Q: What does rVV10 give for a nanosheet of TiMoSe2Te2?
A: The DOS within ~0.2 eV of E_F is 0.601 states/eV per atom.

Q: What does DFT (LDA) give for RbMnTe2 (space group I-4m2) ((001) in-plane biaxial strain of -1.5%)?
A: The DOS within ~0.2 eV of E_F is 0.402 states/eV per atom, the mean Fermi speed is 3.957 10⁵ m/s, the spin polarisation in the vicinity of the Fermi level is 96.98 %, the largest local spin magnetic moment μ_spin is 3.941 μ_B and the direction-averaged in-plane stress σ_ip (positive for tension) is -0.220 GPa.

Q: What does DFT (LDA) give for TiVCo2 (space group Pmm2) ((001) in-plane biaxial strain of -1.2%)?
A: The DOS within ~0.2 eV of E_F is 1.175 states/eV per atom and the mean Fermi speed is 2.400 10⁵ m/s.

Task: estimate the DFT-PBEsol result for Co2Ni3Cu2 (space group Cm).
Answer: DOS within ~0.2 eV of E_F 1.110 states/eV per atom, spin polarisation in the vicinity of the Fermi level -68.08 % and largest local spin magnetic moment μ_spin 1.664 μ_B

Task: estimate the DFT-PBE result for ordered MnCd0.5Zn0.5 (space group P4/mmm).
Answer: DOS within ~0.2 eV of E_F 0.808 states/eV per atom, mean Fermi speed 3.290 10⁵ m/s, spin polarisation in the vicinity of the Fermi level -64.52 % and largest local spin magnetic moment μ_spin 3.167 μ_B

Task: estimate the DFT-PBEsol result for Nb4MoN5 (space group R-3m) (at 10 GPa) (remark: doubtful).
Answer: DOS within ~0.2 eV of E_F 0.470 states/eV per atom

Task: estimate the DFT-PBEsol result for Li2AgNbO4 (space group P-6m2) (at 8 GPa).
Answer: DOS within ~0.2 eV of E_F 0.180 states/eV per atom

Q: What does DFT-PBE give for ZrMoRu2N2 (space group P4mm) (at 2 GPa)?
A: The DOS within ~0.2 eV of E_F is 0.772 states/eV per atom.

Task: estimate the DFT-PBE result for Hf2Nb3 (space group Fmmm) ((100) in-plane biaxial strain of +1.5%).
Answer: DOS within ~0.2 eV of E_F 1.571 states/eV per atom, elastic strain energy 2.615 meV per atom and direction-averaged in-plane stress σ_ip (positive for tension) 1.809 GPa

Q: What does DFT-PBE give for PtNi3Pd2Si2 (space group Pm)?
A: The DOS within ~0.2 eV of E_F is 0.494 states/eV per atom.

Task: estimate the DFT-PBE result for Cu3Ag3Sn2 (space group P4mm) (-4.5% biaxial strain in the (001) plane, other dimensions held).
Answer: DOS within ~0.2 eV of E_F 0.278 states/eV per atom, elastic strain energy 47.02 meV per atom and direction-averaged in-plane stress σ_ip (positive for tension) -10.79 GPa

Q: What does DFT-r2SCAN give for PtCu2Al (space group R-3m)?
A: The DOS within ~0.2 eV of E_F is 0.274 states/eV per atom.

Q: What does DFT-r2SCAN give for BiRuO3 (space group R3c)?
A: The DOS within ~0.2 eV of E_F is 0.569 states/eV per atom.

Task: estimate the DFT-r2SCAN result for Ag2Se (space group Cmce).
Answer: DOS within ~0.2 eV of E_F 0.035 states/eV per atom

Q: What does PBE+D3 give for Sb2Se2Te (space group R-3m) (at the lattice parameters of Ga2Se2Te)?
A: The DOS within ~0.2 eV of E_F is 0.203 states/eV per atom.

Task: estimate the PBE+SOC result for rock-salt HfC (space group Fm-3m).
Answer: DOS within ~0.2 eV of E_F 0.137 states/eV per atom